DFT results

According to r2SCAN+rVV10, SrNiIn4 (space group Cmcm, No. 63) has a computed band gap of 0.00 eV.

According to DFT-PBEsol, substitutional Bi on the Ge site (BiGe) in La4Ge3 (space group I-43d, No. 220) (1/12 substitution) (remark: doubtful) has a density of states within about 0.4 eV of the Fermi level of 0.625 states/eV per atom.

At the DFT-PBEsol level, neutral Al on the Y site (AlY) (next to 6 B, 12 Ni and 2 Y) in YNi3AlB (space group P6/mmm, No. 191) (36-atom host supercell, chemical potentials taken from the elemental phases) shows a defect formation energy of 1.42 eV.

According to DFT (LDA), the TaIr5 (010) surface (space group Cmmm, No. 65) (d_slab = 11.6 Å) has a work function of 4.68 eV.

At the DFT-r2SCAN level, VOF2 (space group P21/c) shows a largest spin moment on one atom of 0.818 μB.

At the DFT-PBEsol level, the Ru2Pt3 (10-11) surface (space group R-3m, No. 166) (d_slab = 4.7 Å) shows a density of states within about 0.2 eV of the Fermi level of 1.518 states/eV per atom.

At the DFT-HSE06 level, the LaAuAs (11-20) surface (space group P3m1, No. 156) (d_slab = 4.4 Å) (remark: doubtful) shows a density of states within about 0.2 eV of the Fermi level of 0.556 states/eV per atom.

According to DFT-HSE06, the (100) surface of In4AlP4Sb (space group I-4m2) (4.2 Å film) has an electron affinity of 3.38 eV.

According to BLYP+D3, an isolated sheet of AlPS4 (space group C2/m, No. 12) (thickness of 2 layers) has an ionization energy of 5.60 eV.

At the DFT-PBEsol level, Mn substituting for Cu (site 3 of 4) in Co3Cu4Al (space group P3m1) (6.25% Mn) shows a density of states within about 0.4 eV of the Fermi level of 0.718 states/eV per atom, a spin polarisation near the Fermi level of -46.97 %, a net spin moment of the cell of 23.19 μB and a largest spin moment on one atom of 3.252 μB.

According to DFT (LDA), ReO3-type ScF3 has a shear modulus (Hill average) of 41.77 GPa, a Young's modulus (Hill average) of 111.4 GPa, an elastic constant C11 of 299.0 GPa, an elastic constant C12 of 17.33 GPa, an elastic constant C44 of 12.52 GPa and a Poisson's ratio (Hill average) of 0.333.

At the r2SCAN+SOC level, substitutional Cd on the Ti site (CdTi) (7-fold site) in Ti3B4 (space group C2/m, No. 12) (1/15 substitution) shows a density of states within about 0.4 eV of the Fermi level of 0.347 states/eV per atom.